First-principles data

compound  symmetry  system  method  remark  result
Y3PtZn3Si2  P-62m  (10-10) surface, 17.6 Å film  r2SCAN+D3(BJ)-ATM  -  work function 3.0 eV
Rb3O4F  I4/mmm  (100) surface, 10.1 Å film  r2SCAN+D3(BJ)  -  work function 3.8 eV
monoclinic ordered ZrPtTe0.5SSe2.5  Pm  -  r2SCAN+rVV10  -  formation energy -0.9 eV per atom
rhombohedral SrRhZnIn  R3m  point defect Ir_Rh, site fraction 1/8  hybrid DFT (HSE06)  -  density of states within about 0.4 eV of the Fermi level 0.447 states/eV per atom
orthorhombic Cu2CdSiS2Te2  Fmm2  -  DFT (r2SCAN)  doubtful  electron effective mass 0.19 electron masses
tetragonal CaLa2InO  P4/mmm  neutral point defect In_La, supercell size: 30 atoms  TM  -  density of states within about 0.4 eV of the Fermi level 0.598 states/eV per atom
rhombohedral ordered Sn0.0625Ge0.0625Si0.875  R3m  neutral point defect V_Si (site 14 of 14), 48-atom supercell, referenced to the pure elements  optB86b-vdW  doubtful: it includes the strain energy of another functional's geometry  formation energy 0.9 eV
triclinic Zr5Mo  P-1  -  SG4  -  density of states within about 0.4 eV of the Fermi level 1.346 states/eV per atom
orthorhombic BaMgH4  Cmcm  -  DFT (r2SCAN)  -  volume 13 Å³ per atom
monoclinic LaAlGeO5  C2/c  -  AM05  -  calculated widest gap near the Fermi level 3.734 eV; calculated gap between filled and empty levels 3.734 eV
cubic K2ZrTaO6  Fm-3m  point defect Sn_Zr, site fraction 1/4  r2SCAN+SOC  -  substitution energy 5.9 eV
tetragonal NaLiS  P4/nmm  point defect Pb_Na, 25% Pb doping  sX-LDA  -  calculated widest gap near the Fermi level 1.443 eV; calculated gap between filled and empty levels 0.000 eV; net spin moment of the cell 1 μB; largest spin moment on one atom 0.317 μB
NbRu2Cu  P4/mmm  neutral Cu-on-Nb antisite, 32-atom cell  hybrid DFT (HSE06)  -  density of states within about 0.4 eV of the Fermi level 0.664 states/eV per atom
Sc4ZrZn  P4/mmm  Au substituting for Zn, 1 in 4  DFT (r2SCAN)  -  lattice constant a 3.254 Å; lattice constant c 12.88 Å; mean distance from the doped site to its 8 nearest neighbours 2.881 Å; change in volume per atom 0.426 %
MnRhTe  -  (110) film, about 11 Å thick (on the ordered crystal's own axes), with Cd for the outermost Mn  optB88-vdW  -  work function 4.4 eV
rhombohedral ordered AlAs0.6Sb0.4  R3m  point defect Ge_As (site 1 of 3), site fraction 1/21  hybrid DFT (HSE06)  -  calculated widest gap near the Fermi level 1.310 eV; calculated gap between filled and empty levels 0.000 eV